| Crystal | Space group | Functional | Result |
|---|---|---|---|
| Ca8Mg5Fe2Si16O48 | C2 | r2SCAN+U | field gradient Vzz (Fe) -4.09 ×10²¹ V/m²; field gradient's asymmetry (Fe) 0.88 |
| cubic Pd₃CaS₄ | Pm-3n | r2SCAN | field gradient Vzz (Ca) 0.00 ×10²¹ V/m²; field gradient Vzz (S) -16.0 ×10²¹ V/m²; field gradient's asymmetry (S) 0.00; quadrupole coupling size (S) 26.9 MHz; highest NQR line (S) 13.4 MHz |
| Ba2PbPuO6 | Fm-3m | r2SCAN+U | field gradient Vzz (O) 5.87 ×10²¹ V/m²; field gradient's asymmetry (O) 0.10; quadrupole coupling size (O) 3.63 MHz; highest NQR line (O) 1.09 MHz |
| orthorhombic ScAg₂F₆ | Pnnm | r2SCAN | field gradient Vzz (Ag) -8.77 ×10²¹ V/m²; field gradient's asymmetry (Ag) 0.45; field gradient Vzz (Sc) 2.54 ×10²¹ V/m²; field gradient's asymmetry (Sc) 0.06; quadrupole coupling size (Sc) 13.5 MHz; highest NQR line (Sc) 2.89 MHz |
| Ti2NbPt | Ama2 | r2SCAN | field gradient Vzz (Nb) 14.2 ×10²¹ V/m²; field gradient's asymmetry (Nb) 0.10; quadrupole coupling size (Nb) 110 MHz; highest NQR line (Nb) 18.2 MHz |
| tetragonal NiCo₂Zr₅ | I4/mcm | r2SCAN | field gradient Vzz (Co) 4.56 ×10²¹ V/m²; field gradient's asymmetry (Co) 0.06; quadrupole coupling size (Co) 46.3 MHz; highest NQR line (Co) 9.93 MHz; field gradient Vzz (Ni) 0.61 ×10²¹ V/m²; field gradient's asymmetry (Ni) 0.00 |
| hexagonal Pt₂Ba | P6/mmm | r2SCAN | field gradient Vzz (Ba) -12.7 ×10²¹ V/m²; field gradient's asymmetry (Ba) 0.00; quadrupole coupling size (Ba) 72.8 MHz; highest NQR line (Ba) 36.4 MHz |
| hexagonal ZrTh₂B₆C₃ | P6/mmm | r2SCAN | field gradient Vzz (C) 1.75 ×10²¹ V/m²; field gradient's asymmetry (C) 0.84 |
| tetragonal YCaSe₂F | P4/nmm | r2SCAN | field gradient Vzz (Ca) 1.62 ×10²¹ V/m²; field gradient's asymmetry (Ca) 0.00; quadrupole coupling size (Ca) 1.60 MHz; highest NQR line (Ca) 0.343 MHz; field gradient Vzz (Y) -5.93 ×10²¹ V/m²; field gradient's asymmetry (Y) 0.00 |
| monoclinic C₁₂H₂₀BPSi | P2₁ | r2SCAN+rVV10 | field gradient Vzz (Si) -0.51 ×10²¹ V/m²; field gradient's asymmetry (Si) 0.44; field gradient Vzz (B) 1.06 ×10²¹ V/m²; field gradient's asymmetry (B) 0.11; quadrupole coupling size (B) 1.04 MHz; highest NQR line (B) 0.522 MHz |
| orthorhombic InCuNi₁₄ | Amm2 | r2SCAN | field gradient Vzz (Cu) 2.89 ×10²¹ V/m²; field gradient's asymmetry (Cu) 0.53; quadrupole coupling size (Cu) 15.4 MHz; highest NQR line (Cu) 8.04 MHz; field gradient Vzz (In) -3.31 ×10²¹ V/m²; field gradient's asymmetry (In) 0.00 |
| orthorhombic AlGaNi | Pnma | r2SCAN | field gradient Vzz (Ni) -2.31 ×10²¹ V/m²; field gradient's asymmetry (Ni) 0.51; quadrupole coupling size (Ni) 9.03 MHz; highest NQR line (Ni) 4.71 MHz; field gradient Vzz (Ga) 9.06 ×10²¹ V/m²; field gradient's asymmetry (Ga) 0.93 |
| tetragonal PdK₅O₂I | P4/mmm | r2SCAN+rVV10 | field gradient Vzz (O) 6.75 ×10²¹ V/m²; field gradient's asymmetry (O) 0.00; quadrupole coupling size (O) 4.18 MHz; highest NQR line (O) 1.25 MHz; field gradient Vzz (I) 1.31 ×10²¹ V/m²; field gradient's asymmetry (I) 0.00 |
| Hf5Zr | P-62m | r2SCAN | field gradient Vzz (Zr) 5.02 ×10²¹ V/m²; field gradient's asymmetry (Zr) 0.00; quadrupole coupling size (Zr) 21.4 MHz; highest NQR line (Zr) 6.41 MHz |
| orthorhombic ZnSr₂Si₃ | Fmmm | r2SCAN | field gradient Vzz (Zn) 4.20 ×10²¹ V/m²; field gradient's asymmetry (Zn) 0.08; quadrupole coupling size (Zn) 12.4 MHz; highest NQR line (Zn) 3.71 MHz |
| hexagonal MnNbB | P-62m | r2SCAN | field gradient Vzz (Nb) -2.23 ×10²¹ V/m²; field gradient's asymmetry (Nb) 0.56; quadrupole coupling size (Nb) 17.2 MHz; highest NQR line (Nb) 2.80 MHz; field gradient Vzz (Mn) 5.21 ×10²¹ V/m²; field gradient's asymmetry (Mn) 0.44 |
| orthorhombic BiFe₂La₅ | Fmmm | r2SCAN | field gradient Vzz (Bi) 6.52 ×10²¹ V/m²; field gradient's asymmetry (Bi) 0.80; quadrupole coupling size (Bi) 66.5 MHz; highest NQR line (Bi) 10.5 MHz |
| Ca3Fe4P4 | I-43m | r2SCAN | field gradient Vzz (Ca) -5.22 ×10²¹ V/m²; field gradient's asymmetry (Ca) 0.00; quadrupole coupling size (Ca) 5.15 MHz; highest NQR line (Ca) 1.10 MHz; field gradient Vzz (Fe) -1.84 ×10²¹ V/m²; field gradient's asymmetry (Fe) 0.00 |
| hexagonal Rh₃SrB₂ | P6/mmm | r2SCAN | field gradient Vzz (B) 0.15 ×10²¹ V/m²; field gradient's asymmetry (B) 0.00; quadrupole coupling size (B) 0.151 MHz; highest NQR line (B) 0.075 MHz |
| tetragonal ordered Mg₀.₅Hg₀.₅SnAs₂ | I-4 | r2SCAN+rVV10 | field gradient Vzz (Mg) 0.39 ×10²¹ V/m²; field gradient's asymmetry (Mg) 0.00; quadrupole coupling size (Mg) 1.88 MHz; highest NQR line (Mg) 0.564 MHz; field gradient Vzz (As) -17.3 ×10²¹ V/m²; field gradient's asymmetry (As) 0.54 |
| tetragonal Ni₆SbSe₂ | I4mm | r2SCAN | field gradient Vzz (Sb) 0.43 ×10²¹ V/m²; field gradient's asymmetry (Sb) 0.00; quadrupole coupling size (Sb) 5.67 MHz; highest NQR line (Sb) 1.70 MHz |
| monoclinic PdMn₂Cl₈ | C2/m | r2SCAN+U+rVV10 | field gradient Vzz (Mn) -1.31 ×10²¹ V/m²; field gradient's asymmetry (Mn) 0.42; quadrupole coupling size (Mn) 10.5 MHz; highest NQR line (Mn) 3.04 MHz |
| orthorhombic LuCo₂CmO₆ | Pmc2₁ | r2SCAN+U | field gradient Vzz (Lu) -14.6 ×10²¹ V/m²; field gradient's asymmetry (Lu) 0.13; quadrupole coupling size (Lu) 1229 MHz; highest NQR line (Lu) 263 MHz; field gradient Vzz (Co) -1.65 ×10²¹ V/m²; field gradient's asymmetry (Co) 0.85 |
| monoclinic TiUBa₂S₆ | C2/m | r2SCAN+rVV10 | field gradient Vzz (Ba) -3.76 ×10²¹ V/m²; field gradient's asymmetry (Ba) 0.65; quadrupole coupling size (Ba) 21.5 MHz; highest NQR line (Ba) 11.5 MHz; field gradient Vzz (Ti) 3.19 ×10²¹ V/m²; field gradient's asymmetry (Ti) 0.36 |